DFT results

WNbSSe₃ (space group Pmn2₁) by rVV10 → electronic DOS in a window of about ±0.4 eV centered on the Fermi energy 0.465 states/eV per atom, Voigt–Reuss–Hill shear modulus 28.07 GPa, aggregate Young's modulus Y (VRH) 71.05 GPa, polycrystalline Poisson's ratio ν (Hill average) 0.265